Compound, System, Functional, Remark, Saddle-point energy relative to the isolated reactants [eV], Activation energy from the adsorbed state [eV], Adsorbed-product state energy with respect to the isolated reactants [eV], Reaction energy from the separated reactants to the separated products [eV]
clean Cu(111) surface, "reaction [CH3O3S]* + Ru(tmm)(CO)3 → [CH3O3S]Ru(tmm)(CO)2* + CO (Ru(tmm)(CO)3 = tricarbonyl(trimethylenemethane)ruthenium) at a full inhibitor layer of methanesulfonic acid (bound by MeSO3H → CH3SO3* + ½ H2; 5.4 per nm²), less one molecule per cell,, 1.48 nm² cell", optB88-vdW//r2SCAN+rVV10, not checked against measurements; the reference layer relaxed to a lower form, 1.02, 1.77, 0.51, 0.85